First-principles data

Compound; Symmetry; Case; Functional; Remark; Result
first transition state for cleavage of the Si–O bond in the SiO2 cluster model Si(OH)3-OSi(OH)F2 by OH⁻ in aqueous solution; -; "3 further explicit waters, etchant at 1 mol/L, associative path; at this point: Si-O forms and 2 H transfers"; ωB97M-V/SMD//B3LYP-D4; -; "Si-O WBO (bond to leaving group) 0.63; central Si atomic charge (IAO) 1.88 e; charge of the departing O atom in the intrinsic atomic orbital basis -1.03 e; Wiberg bond index of the forming Si–O bond 0.47"
gaseous TeMeCl; -; name: chloro(methyl)tellurium; ωB97M-V//ωB97X-D3(BJ); not checked against measurements; "IE_v 8.38 eV; adiabatic ionization energy 8.32 eV; VEA 0.33 eV; adiabatic EA 1.48 eV; anion VDE 2.56 eV"
Ti5Si3; P6_3/mcm, #193; Ti_Si–V_Si defect complex; DFT (r2SCAN); "not checked against measurements; uses lower magnetic states in which it wasn't relaxed"; association energy for Si vacancy and Ti on Si's site (energy cost of separating the pair) 0.30 eV
α-GaN; -; Ga_N defect, lowest-energy structure taken separately for each charge; hybrid DFT (HSE06); "it may have changed its form; not checked against measurements"; Fermi level above E_V at which the stable charge state changes between 0 and -1, for the lowest-energy defect orientation at -1% strain under uniaxial stress along [100] 2.625 eV
Gd-substituted wurtzite GaN (41.7% cation-site substitution); -; stress-free, Ga28Gd20N48 SQS supercell, one configuration, monodomain; DFT (r2SCAN); not checked against measurements; "e33 1.60 C/m²; e31 -0.58 C/m²; e15 -0.34 C/m²; clamped-film piezoelectric coefficient e31,f -1.49 C/m²"
gas-phase dissociative ionization e⁻ + Hf(MeCp)Me(OMe) → Hf(MeCp)(OMe) + CH3⁺ + 2 e⁻; -; -; B2GP-PLYP-D3(BJ)//ωB97X-D3(BJ); not checked against measurements; 0 K thermochemical limit for the reaction 12.87 eV
the gas-phase oxidative addition Rh(C2H4)2(acac) + NH3 → RhH(C2H4)2(acac)(NH2); -; acac: acetylacetonate; PW6B95-D3(BJ)//ωB97X-D3(BJ); the same calculation in ωB97M-V missed its lab check on activation energies; 298 K activation enthalpy for the singlet channel measured from the separated-reactant asymptote 170.4 kJ/mol
hydroxylated monoclinic HfO2(-111), with 2.3 terminal OH and 2.3 bridging OH per nm²; -; band of the Hf-O stretch of OH bonded to Hf (one mode per cell) at the reacting site before the step O-H* + Hf(OMe)4 → O-Hf(OMe)3* + MeOH, 1.3 nm² cell; r²SCAN+rVV10; -; "mean internuclear distance r of the bonds taking part in the stretch 2.037 Å; interatomic force constant along the bond axis, from the Cartesian Hessian 12.6 eV/Å²"
diamond cubic Si; Fd-3m; Sb on Si's site next to interstitial F, in its lowest form at each charge; hybrid DFT (HSE06); the pair may not be bound; "minimum eigenvalue of the elastic dipole tensor P(q = +2), electron chemical potential at the VBM (positive for a defect that expands the host) 11.5 eV; middle eigenvalue of the elastic dipole tensor, charge state +2, E_F at the valence band maximum (positive for lattice expansion) 11.6 eV; elastic dipole tensor, max. principal value (q = +2, E_F at VBM, > 0 for expansion) 23.8 eV"
CH3CHCH* → CH2CHCH* + H* on Al/Rh-terminated RhAl(110); -; -; r²SCAN+rVV10//rev-vdW-DF2; not checked against measurements; reaction energy relative to isolated adsorbed species, without coadsorbate interactions 0.17 eV
2H-AlN; -; B_i defect, charge state +3, free-carrier scattering neglected, defect concentration 1 × 10²⁰ cm⁻³, directionally averaged; PBEsol (partly with r²SCAN force constants) + T-matrix and Boltzmann transport; "the same calculation in r2SCAN missed its lab check on dopants that give free carriers; the defect's scattering is probably a little low; from a small supercell, whose images affect the defect strongly"; "drop in κ_lat at T = 300 K 62 %; defect-induced thermal resistivity at 300 K 5.3 m K/kW"
free pair of neutral nitrogen and neon atoms; -; lowest state found, E(AB) − E(A) − E(B); scalar-relativistic ωB97M-V; not checked against measurements; "interatomic potential energy U(r) at r = 0.3 Å 768.4 eV; interatomic potential energy U(r) at r = 0.35 Å 539.2 eV; interatomic potential energy U(r) at r = 0.4 Å 382.3 eV; interatomic potential energy U(r) at r = 0.45 Å 274.0 eV; interatomic potential energy U(r) at r = 0.5 Å 198.5 eV; interatomic potential energy U(r) at r = 0.6 Å 107.7 eV"
MgO; Fm-3m; Li on Mg's site next to a vacancy of Mg, in its lowest form at each charge; HSEsol; "the supercell may bias an open shell's anisotropy; not checked against measurements"; "lower bound over defect orientations of the formation energy change per unit tensile biaxial strain in the (001) plane, defect charge 0 -94 meV/%; largest (most positive or least negative) strain derivative of the formation energy among defect orientations, (001) biaxial tension, q = 0 10 meV/%; rate of change of the formation energy with uniaxial-stress tensile strain along [110], q = 0, lowest value over orientations -44 meV/%; highest slope of formation energy vs. tensile strain among defect orientations, uniaxial stress along [110], charge 0 48 meV/%"
beta-Si3N4; P63/m; N on Si's site, charge 0, spin 1/2, about C1 symmetry, nucleus: Si with 4 N at 1.71 to 1.85 Å, 2.99 Å from the atom with the most spin; hybrid DFT (HSE06); the isotropic part lacks core polarization; "smallest-magnitude principal value of the ²⁹Si hyperfine tensor -11.3 MHz; middle principal silicon-29 HFC value by magnitude -11.5 MHz; ²⁹Si principal hyperfine coupling constant of largest magnitude -16.7 MHz"
polar orthorhombic Hf0.5Zr0.5O2 (space group 29) with a cation-site Te fraction of 3.12%; -; stress-free, one Zr16Hf15TeO64 SQS, monodomain, 1 = long axis, 3 = polarization direction with fluorite as the nonpolar reference; hybrid DFT (HSE06); not checked against measurements; "elastic stiffness C44 94 GPa; elastic stiffness C55 87 GPa; elastic stiffness C66 124 GPa"
the gas-phase ligand exchange AlF3 + Zn(C2H5)2 → Al(C2H5)F2 + Zn(C2H5)F; -; -; ωB97M-V//ωB97X-D3(BJ); -; "Eckart transmission coefficient for the highest-energy transition state at 100 °C 1; Eckart transmission coefficient for the highest-energy transition state at 200 °C 1; Eckart transmission coefficient for the highest-energy transition state at 300 °C 1; Eckart transmission coefficient for the highest-energy transition state at 400 °C 1"
hydroxylated (0001) slab of hexagonal La2O3 bearing 10.0 OH per square nanometer of surface; -; reaction O-H* + AlMe2(OiPr) → O-AlMe(OiPr)* + CH4 (first ligand exchange), periodic surface cell, 1.20 nm²; transition-state theory on HSE06-D3(BJ)//r²SCAN+rVV10; "r2SCAN+rVV10 missed its lab check on barriers; a higher saddle may lie on the way"; "log₁₀ of the first-order rate constant for reaction from the adsorbed state, in s⁻¹, at 100 °C 1.3; log₁₀ of the first-order rate constant for reaction from the adsorbed state, in s⁻¹, at 200 °C 3.6; log₁₀ of the first-order rate constant for reaction from the adsorbed state, in s⁻¹, at 300 °C 5.1; log₁₀ of the first-order rate constant for reaction from the adsorbed state, in s⁻¹, at 400 °C 6.2"
Ni(cyclo[CCHCHCHCH])(NO) adsorbed on Ni/Si-terminated NiSi(111); -; -; RPBE//rev-vdW-DF2; "the same calculation in rev-vdW-DF2 missed its lab check; some starts fell apart, so it may be short-lived"; ΔE_f (vs. Ni(s), CH4(g), NH3(g), H2O(g), H2(g)) 8.94 eV
wurtzite AlN with Gd on 33.3% of the cation sites; -; (0001) film at +1% biaxial strain, one quasi-random Al32Gd16N48 cell, uniform polarization reversal through the layered hexagonal structure; r²SCAN+rVV10; "this method missed its lab check; real films switch at far lower fields"; "intrinsic coercive field for forward switching, from the steepest slope of the energy path 30.1 MV/cm; intrinsic E_c from the steepest slope of the path (backward) 30.6 MV/cm"
the reaction Ru(CH3C(O)CHC(CH2)O)(acac)* → Ru(acac)* + CH3C(O)CHC(CH2)O* on Ru(0001); -; acac: acetylacetonate; optB88-vdW//rev-vdW-DF2; "the same calculation in rev-vdW-DF2 missed its lab check; the barrier may be too low, as DFT didn't follow the whole path; DFT didn't follow the whole path; an earlier saddle may be higher"; activation barrier relative to the adsorbed reactant 1.33 eV
oxygen vacancy in amorphous mixed In–Zn oxide, metal ratio In:Zn = 1:3; -; model 7 (153 atoms/cell); r²SCAN + transition-state theory; "a learned potential made the glass; not checked against measurements; corrected for the glass's own relaxation"; log10 of the defect diffusion coefficient in cm²/s at 400 °C, with the Fermi level at the CBM and trapping at charge 0 -10.8
amorphous indium-gallium oxide (3:1 In:Ga); -; "In atom (bonded to 6 O; 2.76 Å from the defect) at an O vacancy holding two H (charge 0; as two H on metals; the missing O was bonded to 1 In and 2 Ga; nearest metals Ga at 1.9 Å, Ga at 2.0 Å, In at 2.3 Å, In at 3.2 Å and Ga at 3.2 Å)"; DFT (r2SCAN); "not checked against measurements; a learned potential made the glass; with the core hole its sign may differ"; "initial-state chemical shift of the In 1s binding energy from its mean in the defect-free film 0.01 eV; initial-state In 1s core-level shift (CLS) from the same atom's binding energy in the pristine structure 0.04 eV"
3C-SiC; F-43m; vacancy of Si next to interstitial H, 3C polytype, charge -1, spin 1, about C3v symmetry; hybrid DFT (HSE06); -; "net unpaired spin on all carbon atoms combined 1.89 electrons; net unpaired spin on all hydrogen atoms combined 0.04 electrons; net unpaired spin on all silicon atoms combined 0.08 electrons"
H⁻ + SiH3CH2CH2SiH2⁺ ion-pair channel of gas-phase (CH2SiH3)2 under electron impact; -; parent molecule: 1,4-disilabutane; r²SCAN-D4//ωB97X-D3(BJ); not checked against measurements; 0 K thermochemical limit for the reaction 9.41 eV
the aqueous reaction CH3C(O)OOH + GeHF(SiH3)2 → CH3COOH + GeF(OH)(SiH3)2; -; undissociated molecules at 1 mol/L in pure water, no explicit solvent; LC-ωPBE-D3(BJ)/SMD//B3LYP-D4; checked against only a few measurements; Gibbs free energy of reaction at 25 °C -376.4 kJ/mol
(In, Ta) co-doped SrTiO3 perovskite (1 In and 1 Ta on Ti sites per 8 f.u.); -; minimum-energy arrangement among those tried, cell and ions relaxed to zero stress, Cm, pseudocubic directions a ≤ b ≤ c, single-domain state, fixed cell, 0 K; DFT-LDA; "the same calculation in r2SCAN+rVV10 missed its lab check; a very soft mode makes the permittivity uncertain along one axis; functionals give different space groups; the cell is polar, so this may be a frozen ferroelectric's response; omits the quantum motion that keeps real SrTiO3 non-polar"; "⟨ε_s⟩ 401; static k-value in the a direction 77.4; static dielectric tensor component ε_bb 560; static relative permittivity along the c axis 560"
WCl5_ad on the Si-terminated (112) facet of tetragonal WSi2 in the presence of 14.5 preadsorbed silicon atoms per nm²; -; cell cross-section 1.24 nm^2; rev-vdW-DF2; "this method missed its lab check on clean surfaces; the search may have missed a lower arrangement of the layer"; "adsorption energy (negative values indicate binding) -2.85 eV; change in adsorption energy relative to the clean surface (positive = weaker binding) 0.05 eV"
alpha-quartz SiO2; P3221; Se on O's site, charge -1, spin 1/2, about C1 symmetry, nucleus: O with 2 Si at 1.60 to 1.61 Å, 3.47 Å from the atom with the most spin; r²SCAN on HSE06 geometries; "this charge is never the stable one; in a test radical the isotropic part was over 25% off the all-electron value"; "¹⁷O Fermi contact term -13.6 MHz; electron–nuclear dipolar coupling constant T for ¹⁷O (A∥ = A_iso + 2T) -0.96 MHz"
an O vacancy in amorphous In-Zn oxide (In:Zn = 5:1); -; -; HSE06 + transition-state theory with r²SCAN prefactors; "a learned potential made the glass; not checked against measurements"; inter-sample standard deviation of the diffusivity activation energy, charge state +2, between 100 and 400 °C 0.19 eV
elementary step SiF(ads) + H(ads) → HF(ads) + Si(ads) on W(110); -; -; r²SCAN+rVV10//rev-vdW-DF2; not checked against measurements; reaction energy relative to isolated adsorbed species, without coadsorbate interactions 2.12 eV
a-SiOCN containing 11 at.% H (Si40O40N18C10H14 cell); -; reaction Si-N + H2O → Si-OH + H-N of one molecule with one Si-N bond, one site selected as typical, initial bond length 1.76 Å, attacked Si linked to 2 O and 2 N, leaving-group N to 3 Si at 119° and 124° to the bond being broken; transition-state theory on r²SCAN+rVV10; "not checked against measurements; the glass is a bond-switching model; no tunnelling or back reaction"; "common logarithm of the preexponential factor A in s⁻¹ (T = 25 °C, zero-point contribution included) 12.2; log₁₀ k (k in s⁻¹, from the reactant complex, 400 °C) -3.9; common logarithm of the preexponential factor A in s⁻¹ (T = 400 °C, zero-point contribution included) 11.1; log₁₀ k (k in s⁻¹, from the reactant complex, 900 °C) 2.1; common logarithm of the preexponential factor A in s⁻¹ (T = 900 °C, zero-point contribution included) 10.7"
Ir(111)-(2×2)-O (θ = 1/4, fcc sites); -; "Cl atom (bonded to H, and to Ir of the surface; donating an H bond to O) of intact adsorbed HCl, surface concentration Γ = 0.98 nm⁻²"; RPBE ΔSCF on r²SCAN+rVV10 geometries; "not checked against measurements; at best metastable, as a reacted form is lower"; Cl 2p3/2 core-electron binding energy shift (ΔCEBE) relative to Cl bound to H in an isolated HCl molecule once the adsorbate-free substrate's work function is added -1.72 eV